Formula; Space group; Functional; Bulk modulus K [GPa]; expt.
wurtzite InN; P63mc; RPBE; 112; bulk modulus = 139 GPa (wurtzite, X-ray)
diopside (CaMgSi2O6); C2/c; LAK, Reuss's bound, as under hydrostatic pressure; 117; bulk modulus = 108 GPa (diopside, Reuss average from single-crystal elastic constants)
MnSiO3 clinopyroxene; -; rev-vdW-DF2, Reuss's bound, as under hydrostatic pressure; 71; bulk modulus = 102 GPa (clinopyroxene P21/c)
C16 NiZr2; #140; revPBE+D3; 130; bulk modulus = 119 GPa (CuAl2 type (C16), extrapolated to 0 K)